Simulation summary

* amorphous InGaZnO4 (a-InGaZnO4), Zn atom (bonded to 5 O; 3.61 Å from the defect) at interstitial H (charge -1; as H on metal; nearest metals Zn at 1.7 Å, In at 1.9 Å, Zn at 2.4 Å, In at 3.1 Å and Ga at 3.5 Å): r2SCAN (remark: such values missed their lab check; a learned potential made the glass; usually not the lowest form at this charge) ⁶⁷Zn quadrupolar coupling constant C_Q -16.6 MHz, η (EFG) 0.79